[GGA-PBEsol] lithium stannate (Li₂SnO₃) [Cmc2₁]: static dielectric constant = 7.9
[r2SCAN+SOC] In₂RuLi [Fm3̄m]: calculated band gap = 0.00 eV
[GW (G₀W₀@HSE06)] Ca₃S₂Se [Immm]: calculated band gap = 4.11 eV
[r²SCAN] cesium tellurate (Cs₂TeO₄) [I4/mmm] (remark: without LO-TO splitting): highest phonon wavenumber at q = 0 (without LO–TO splitting) = 743 cm⁻¹